Computed values

When the reaction CHO2* → CHO* + O* at a full inhibitor layer of HCOOH (bound by HCOOH → CHO2* + ½ H2; 7.4 per nm²) on clean W(110) (surface cell area 1.48 nm²) is calculated with transition-state theory on optB88-vdW//r2SCAN+rVV10 (remark: r2SCAN+rVV10 missed its lab check on layers' densities and losses; a higher saddle may lie on the way; the loss may only thin the layer; the product can fall back, so it assumes a further step that takes 1 s; the products may lie far above their lowest places; with estimated vibrations), the log10(r_net / s⁻¹) per site at 150 °C, competing reactions neglected is -18.4, the log10(r_net / s⁻¹) per site at 250 °C, competing reactions neglected is -14.9, the log10(r_net / s⁻¹) per site at 350 °C, competing reactions neglected is -12.6 and the log10(r_net / s⁻¹) per site at 450 °C, competing reactions neglected is -10.9. We ran RPBE on H trapped at a vacancy in cobalt (Co) (No. 194) (FM, H coordinated by 5 Co) and found that its H LVM energy (lowest of 3 modes, fixed host) is 59 meV, its H LVM energy (middle of 3 modes, fixed host) is 115 meV and its vibrational quantum hν of H in a rigid host (stiffest of three modes) is 117 meV. We ran scalar-relativistic PBE0 on the nitrogen–nickel neutral-atom pair in isolation (lowest-lying state found, measured from the free-atom dissociation limit) (remark: not checked against measurements) and found that its interatomic potential at 0.125 Å is 9501.0 eV, its interatomic potential at 0.15 Å is 6875.4 eV, its interatomic potential at 0.2 Å is 3896.6 eV, its interatomic potential at 0.25 Å is 2401.1 eV, its interatomic potential at 0.3 Å is 1587.1 eV and its interatomic potential at 0.35 Å is 1104.7 eV. When an O atom (bonded to 1 In and 3 Zn; 3.90 Å from the defect) at interstitial H (charge -1; as a hydroxyl; nearest metals Zn at 2.4 Å, Zn at 2.5 Å, Ga at 2.5 Å, Ga at 2.8 Å and In at 3.2 Å) in a-In–Ga–Zn–O with cation ratio In:Ga:Zn = 1:1:4 is calculated with r2SCAN (remark: such values missed their lab check; a learned potential made the glass; it may ionize in a larger cell; metals trap two of the electrons, and in HSE06 such forms are almost never as stable as charge +1; includes a lasting rearrangement of the glass), the nuclear quadrupole coupling constant C_Q of ¹⁷O is -3.27 MHz and the asymmetry parameter η of the electric field gradient tensor is 0.87. We ran HSE06 ΔSCF on r2SCAN+rVV10 geometries on a surface Al atom (bonded to 5 O, and to N of the adsorbate; 1.8 Å below the adsorbate-free surface's top heavy atom) beside intact adsorbed NMe3 on amorphous Al2O3 with 7.2 OH per nm² (coverage 0.90 per nm²) (remark: one small patch, and a learned potential made the glass; the surface is metastable, as it has a lower form; its calibration, in a metal, may not carry over) and found that its Al 2p3/2 core-level binding energy (CLBE, from the surface's pre-adsorption vacuum level, aligned to one measured peak) is 79.76 eV. When a C atom (in C9H15Pt; bonded to 3 H and Pt; one of 3 alike) of the adsorbed product of the step Pt(MeCp)Me3 → C9H15Pt* + H* (Pt(MeCp)Me3 dissociates at a C-H bond of the ring's methyl) on Ru(0001) with one hcp-bound O atom per four top-layer Ru atoms (2×2 periodicity) (θ = 0.99 nm⁻²) is calculated with PBEsol ΔSCF on r2SCAN+rVV10 geometries (remark: its lab check passed, but had no case like this; the product may have lower forms; a charge-transfer final state, so the main line may lie higher), the C 1s BE (vs. EF, one-point calibration to experiment) is 284.06 eV. We ran rev-vdW-DF2 on the CH3CC* → CH2CC* + H* step on the Si-terminated PtSi(011) slab (axes b < a < c) and found that its r(C···H) of the scissile bond in the transition structure is 1.83 Å, its magnitude of the TS imaginary frequency with the slab atoms held fixed is 369 cm⁻¹, its transition-state net Bader charge of the adsorbate is -1.23 e and its ΔZPE‡ (forward) is -0.18 eV. We ran rev-vdW-DF2//r2SCAN+rVV10 on the reaction MoCl5 → MoCl4* + Cl* at a full inhibitor layer of aniline (bound by aniline → C6H6N* + H*; 1.4 per nm²), less one molecule per cell, on dehydrated a-SiO2 (1.4 free OH nm⁻², strained and exposed Si) (surface cell area 1.45 nm²) (remark: not checked against measurements; one patch of a glass that a learned potential made; the slab has a lower form) and found that its ΔE, separated reactants → adsorbed products is -1.75 eV. When As on Ga's site in wurtzite GaN (P63mc) (neutral, 1e20 defects/cm³, averaged over directions) is calculated with HSE06 (partly with r2SCAN force constants) + T-matrix and Boltzmann transport (remark: the same calculation in r2SCAN missed its lab check), the phonon thermal conductivity at 200 K is 174 W/m-K, the phonon thermal conductivity at 400 K is 91.5 W/m-K and the phonon thermal conductivity at 600 K is 65.2 W/m-K. We ran r2SCAN on an O atom (bonded to 3 Ga; to 4 Ga without the defect; 3.32 Å from the defect) at interstitial H (charge +1; as a hydroxyl; nearest metals Ga at 2.5 Å, Ga at 2.6 Å, Ga at 2.9 Å, Ga at 3.0 Å and Ga at 3.3 Å) in amorphous Ga2O3 (remark: such values missed their lab check; a learned potential made the glass) and found that its nuclear quadrupole coupling constant C_Q of ¹⁷O is 2.80 MHz and its asymmetry parameter η of the electric field gradient tensor is 0.86. We ran ωB97M-V//PBE0-D3(BJ) on the gas-phase reaction Ca(iPr-fmd)2 → Ca(iPr-fmd) + iPr-fmd (iPr-fmd: N,N'-diisopropylformamidinato) (remark: not checked against measurements) and found that its enthalpy of bond dissociation at 298 K is 449.8 kJ mol⁻¹, its ΔG (298 K, 1 bar) is 389 kJ mol⁻¹, its ΔG (500 K, 1 bar) is 344 kJ mol⁻¹ and its ΔG (700 K, 1 bar) is 300 kJ mol⁻¹. When C on Si's site next to O on N's site in beta-Si3N4 (P63/m) (charge -2, spin 1/2, on the N site with 3 Si at a mean 1.74 Å, about C1 symmetry, nucleus: Si with 4 N at 1.74 to 1.76 Å, 2.92 Å from the atom with the most spin) is calculated with HSE06 (remark: the isotropic part lacks core polarization), the ²⁹Si isotropic hyperfine coupling constant is -33.4 MHz and the axial component b of the ²⁹Si hyperfine tensor (A∥ = a + 2b) is -2.78 MHz. When the gas-phase reaction Si(CH3)2(N(CH3)2)2 + cyclo[CH2SiH2CH2SiH2] → Si(CH3)2(N(CH3)2)(CH2SiH2CH2SiH2N(CH3)2) (second reactant: a molecular model of a carbosilane ring of two Si; surface modeled: a low-k organosilicate) is calculated with PW6B95-D3(BJ)//ωB97X-D3(BJ) (remark: not checked against measurements), the enthalpy change of the reaction at 298 K is -79.5 kJ mol⁻¹. When an isolated pair of neutral Fe and Hg atoms (lowest electronic state found, relative to the separate atoms) is calculated with scalar-relativistic ωB97M-V (remark: not checked against measurements), the interatomic potential at 0.35 Å is 7472.1 eV, the interatomic potential at 0.4 Å is 5076.8 eV, the interatomic potential at 0.45 Å is 3575.0 eV, the interatomic potential at 0.5 Å is 2585.7 eV, the interatomic potential at 0.6 Å is 1394.1 eV and the interatomic potential at 0.7 Å is 770.9 eV. We ran rev-vdW-DF2 on the reaction CHCCHCCH* → CHCCH* + CHC* on Mo(110) (remark: not checked against measurements) and found that its ΔE_rxn (species adsorbed separately) is -0.33 eV. We ran HSE06 ΔSCF on r2SCAN+rVV10 geometries on a Cl atom (bonded to Ti of the surface) of reacted SiMe3Cl (split into C3H9Si (on O) and Cl (on Ti)) on pristine anatase TiO2(101) (θ = 0.86 nm⁻²) (remark: not checked against measurements; other products may be lower) and found that its Cl 2p3/2 binding energy shift relative to Cl bonded to Si in gas-phase trimethylchlorosilane is -2.10 eV. We ran optB88-vdW//rev-vdW-DF2 on the reaction CH3* → CH2* + H* on Mo/N-terminated β-Mo2N(001) (remark: the same calculation in rev-vdW-DF2 missed its lab check) and found that its activation energy from the adsorbed reactant is 0.70 eV. When the N-N pair (N_{i}–N_{i}) in diamond cubic silicon (charge 0, C2h symmetry, local vibrational mode: the 2nd highest of 8, shared by the defect's N and N) is calculated with r2SCAN, the displacement angle θ relative to ⟨111⟩ (other N of the two in the defect) is 9 degrees. We ran BEEF-vdW on rescaled rev-vdW-DF2 geometries on Al-terminated Al3Ta(110) with one Ta atom 4.0 Å below the surface replaced by O (off-site relaxation of O) (remark: the same calculation in rev-vdW-DF2 missed its lab check on pure metals) and found that its substitution energy of O for Ta (O referenced to gas-phase H2O minus H2, Ta to solid Ta) is 0.95 eV. We ran r2SCAN on zinc blende GaN co-doped with 8.33% Zn and 8.33% Hf on the cation sites (no applied stress, one SQS realization with cell contents Ga40Zn4Hf4N48) (remark: not checked against measurements) and found that its a-axis lattice constant is 4.544 Å. When the oxygen–technetium neutral-atom pair in isolation (lowest state found, impact parameter b = 0, vs. Ecm) is calculated with scalar-relativistic LDA (remark: not checked against measurements), the distance of closest approach r0 at E = 1000 eV is 0.4386 Å and the distance of closest approach r0 at E = 3000 eV is 0.2868 Å. When the reaction AsH3(g) → AsH2* + H* (dissociative adsorption) at the two atoms of one dimer (bare Si and bare Si) on clean Si(001)-2×1, with one Sb atom in the nearest like top site that isn't bonded to the site (2.36 nm² cell) is calculated with transition-state theory on r2SCAN+rVV10 (remark: this method missed its lab check on barriers), the base-10 logarithm of the per-site rate (s⁻¹, per free site) of barrier crossing from the gas at 1 Torr and 600 °C is 4.5, the base-10 logarithm of the per-site rate (s⁻¹, per free site) of barrier crossing from the gas at 1 Torr and 800 °C is 4.2, the base-10 logarithm of the per-site rate (s⁻¹, per free site) of barrier crossing from the gas at 1 Torr and 1000 °C is 4.0, the log10 of the rate constant in s⁻¹ from the adsorbed state at 400 °C is 9.1, the log10 of the rate constant in s⁻¹ from the adsorbed state at 600 °C is 9.9 and the log10 of the rate constant in s⁻¹ from the adsorbed state at 800 °C is 10.4. We ran r2SCAN on Pca2₁ ZrO2 with 6.25% La on cation sites, compensated by vacancies on 1.56% of O sites ((001) film, +2% biaxial strain, one Zr30La2O63 SQS) (remark: not checked against measurements) and found that its a-axis lattice constant is 5.423 Å, its cell length b is 5.201 Å and its lattice parameter c is 5.088 Å. When the reaction SiFI2* → SiI2* + F* on Ru/Si-terminated CsCl-type RuSi(110) is calculated with harmonic transition-state theory on optB88-vdW//rev-vdW-DF2 (remark: the same calculation in rev-vdW-DF2 missed its lab check on barriers), the decadic logarithm of the forward rate coefficient in s⁻¹ at 200 °C is -0.4, the decadic logarithm of the forward rate coefficient in s⁻¹ at 300 °C is 1.9, the decadic logarithm of the forward rate coefficient in s⁻¹ at 400 °C is 3.5 and the base-10 logarithm of the per-site reverse rate constant in s⁻¹ at 300 °C and unit coverages is 9.7. When the first transition state in the aqueous cleavage of the Si-O bond of Si(C2H5)(OH)2-OSiH3 (a cluster model of a low-k film or a silane's monolayer) by F⁻ (3 further explicit waters, etchant at 1 mol/L, associative path; at this point: Si-F forms) is calculated with B3LYP-D4/C-PCM, the Si(central)–O(leaving) bond length is 1.681 Å, the magnitude of the imaginary frequency ν‡ is 153 cm⁻¹, the internuclear distance of the nascent Si–F bond is 2.269 Å and the entering group–reaction centre–leaving group angle is 171 degrees. We ran scalar-relativistic LDA on the silicon–tellurium neutral-atom pair in isolation (lowest-lying state found, measured from the free-atom dissociation limit) (remark: not checked against measurements) and found that its interatomic potential at 1.2 Å is 53.29 eV, its interatomic potential at 1.3 Å is 35.05 eV, its interatomic potential at 1.4 Å is 22.05 eV, its interatomic potential at 1.5 Å is 12.73 eV, its interatomic potential at 1.6 Å is 6.148 eV and its interatomic potential at 1.8 Å is -1.488 eV. When gaseous RhO3 (name: rhodium trioxide) is calculated with ωB97M-V//ωB97X-D3(BJ) (remark: not checked against measurements; the double hybrid and the other functionals disagree; spin-contaminated), the EA (vertical) is 3.70 eV, the EA_ad is 3.79 eV and the E(neutral) − E(anion) at the anion's equilibrium geometry is 3.90 eV. When Hf(MeCp)2Me(OMe) adsorbed on hydroxylated monoclinic ZrO2(-111), with 4.5 bridging OH per nm² (molecular adsorbate, areal density 0.75 nm⁻²) is calculated with HSE06-D3//r2SCAN+rVV10 (remark: not checked against measurements), the energy of adsorption, negative when adsorption is favorable is -1.91 eV. When the CH3NH2* fragmentation step giving CH3* + NH2* on a TiN(100) slab with an N/Ti mixed termination is calculated with rev-vdW-DF2 (remark: not checked against measurements), the ΔE_rxn (species adsorbed separately) is 0.29 eV. We ran PBE0-D3(BJ) on r2SCAN+rVV10 geometries on the reaction Si-Si + NH3 → Si-NH2 + H-Si of one molecule with one Si-Si bond in glassy SiO_x at x = 1.5 (Si44O66 structural model) (attack on Si bonded to 3 O and 1 Si at one representative 2.33 Å bond, displacing Si bonded to 1 O and 3 Si at 104°, 108° and 114° to the breaking bond) (remark: barely checked against measurements; the glass is a bond-switching model; other bonds change too; probably about 0.2 eV too low, to judge by coupled cluster on molecules; the highest of 2 saddles; includes the molecule's move from another atom, where it may react more easily) and found that its E_act with respect to the molecule's most favorable state next to the bond is 2.84 eV. When a missing silicon atom near the interface of pseudomorphic Si0.5Ge0.5 on Si(001) (4.9 Å deep in Si0.5Ge0.5 from interface 1, site coordinated by 2 Ge and 2 Si) is calculated with HSE06 (remark: one site in one model), the net spin magnetic moment in charge state -2 is 0.00 μB and the minimum silicon–silicon separation across the vacancy in the -2 charge state is 2.68 Å. When an In atom (bonded to 6 O; 2.64 Å from the defect) at interstitial H (charge +1; as a hydroxyl; nearest metals In at 2.6 Å, In at 2.6 Å, Zn at 2.8 Å, Ga at 3.0 Å and Ga at 3.0 Å) in InGaZnO4 (amorphous, low density, 5.53 g/cm³) is calculated with r2SCAN (remark: such values missed their lab check, which had only other elements; a learned potential made the glass; the sign means little, as η is near 1), the ¹¹⁵In quadrupolar coupling constant C_Q is 188 MHz and the asymmetry parameter η of the electric field gradient tensor is 0.96.